DFT results

compound	space group	case	theory	surface formation energy [J/m2]
MgZnSn2Sb4	I-4	(100) surface	r2SCAN+rVV10	0.7
magnesium nickel germanide (MgNiGe)	#62	(100) surface, spin polarization neglected	r2SCAN	1.2